DFT results

Within r2SCAN + a Boltzmann size-effect model, cubic InAuLi2 [#216] (averaged over orientations, single crystal with fully diffuse surfaces) (remark: not checked against measurements; its bulk resistivity comes from a calculation that missed its lab check) is found to have an electrical resistivity at T = 295 K for a square cross-section interconnect line with 5 nm width of 27.9 μΩ·cm, an electrical resistivity at T = 295 K for a square cross-section interconnect line with 10 nm width of 18.3 μΩ·cm, an electrical resistivity at T = 295 K for a square cross-section interconnect line with 20 nm width of 13.4 μΩ·cm and an electrical resistivity at T = 295 K for a square cross-section interconnect line with 50 nm width of 10.6 μΩ·cm.

the gas-phase reaction MoH2Cp2 + Si(OH)(NH2)3 → MoH(OSi(NH2)3)Cp2 + H2 (second reactant: a molecular model of a silanol on nitride; surface modeled: silicon nitride) was studied in PBE0-D3(BJ)//ωB97X-D3(BJ) (remark: not checked against measurements), where its ΔH_rxn at 298 K equals 27.4 kJ mol⁻¹.

an isolated neutral O–Rb atom pair (lowest electronic state found, spin-unrestricted) was studied in scalar-relativistic r2SCAN, where its difference between the numbers of majority- and minority-spin electrons at 0.15 Å equals 3, its difference between the numbers of majority- and minority-spin electrons at 0.2 Å equals 3, its difference between the numbers of majority- and minority-spin electrons at 0.25 Å equals 1, its difference between the numbers of majority- and minority-spin electrons at 0.3 Å equals 1, its difference between the numbers of majority- and minority-spin electrons at 0.35 Å equals 1 and its difference between the numbers of majority- and minority-spin electrons at 0.4 Å equals 1.

Within r2SCAN+rVV10, Cl2 adsorbed on the clean, buckled-dimer Ge(100)-p(2×2) surface (coverage 0.78 per nm², reacted: split into 2 × Cl (on Ge), 1 Cl-Cl bond opened) (remark: this method missed its lab check) is found to have an energy change on reactive adsorption of the gas-phase molecule (negative if exothermic) of -4.55 eV.

Within RPBE//rev-vdW-DF2, CH4* → CH3* + H* over Rh(111) with a CH3 precoverage of 6.0 per nm² (1.01 nm² cell) (remark: not checked against measurements; the search may have missed a lower arrangement of the layer) is found to have a reaction energy with each species adsorbed separately of 0.61 eV.

Bis(tert-butylimido)bis(dimethylamido)molybdenum adsorbed on a full inhibitor layer of acetic acid (bound by AcOH → C2H3O2* + ½ H2; 7.4 per nm²) on bare W(110) (1.48 nm² cell) was studied in rev-vdW-DF2//r2SCAN+rVV10 (remark: not checked against measurements), where its molecular ΔE_ads (negative for binding) equals -0.57 eV.

Within optB88-vdW//rev-vdW-DF2, SiBr3* on Mo(321) (remark: the same calculation in rev-vdW-DF2 missed its lab check; some starts fell apart, so it may be short-lived) is found to have an E_form (ref. HBr(g), SiH4(g), H2(g)) of -4.37 eV.

Within CCSD(T)//ωB97X-D3(BJ), the dissociative attachment of a free electron to MoF4 (gas phase, products MoF3⁻ and F) (remark: not checked against measurements; a ground state's spin is unsure) is found to have a minimum energy thermochemically required for the reaction at 0 K of 3.18 eV.

An O atom (bonded to 1 In, 1 Ga and 1 Zn; 3.00 Å from the defect) at an O vacancy holding one H (charge +1; as H on metal; the missing O was bonded to 2 Ga and 1 Zn; nearest metals Ga at 1.7 Å, Ga at 1.9 Å, Zn at 2.0 Å, In at 3.2 Å and Zn at 3.4 Å) in non-crystalline In–Ga–Zn oxide with [In]:[Ga]:[Zn] = 1:1:2 was studied in r2SCAN (remark: such values missed their lab check; a learned potential made the glass), where its nuclear quadrupole coupling constant C_Q of ¹⁷O equals 5.18 MHz and its EFG asymmetry parameter η equals 0.11.

HNMe2 adsorbed on Si(100)-(2×1), with one Cl on each dimer atom (coverage 0.85 per nm², intact) was studied in CCSD(T)-corrected RPA+rSE//r2SCAN+rVV10 (remark: not checked against measurements), where its energy of adsorption, negative when adsorption is favorable equals -0.28 eV.

an isolated pair of neutral I and Ba atoms (lowest electronic state found) was studied in scalar-relativistic r2SCAN, where its energy of the HOMO with the atoms 2.4 Å apart equals -2.87 eV and its energy of the HOMO with the atoms 2.6 Å apart equals -2.99 eV.

Within rev-vdW-DF2, SiF3CH3 adsorbed on Si-terminated tetragonal MoSi2(112) precovered with 14.5 F per nm² (1.24 nm² cell) (remark: the surface itself rearranges; the layer rearranges into a lower form than its reference; an adsorbed state may be short-lived; may include a further rebuilding of the surface) is found to have an intramolecular C–H bond length of the adsorbed species of 1.10 Å, an intramolecular C–Si bond length of the adsorbed species of 1.83 Å and a maximum Si-F bond length within the adsorbate of 1.61 Å.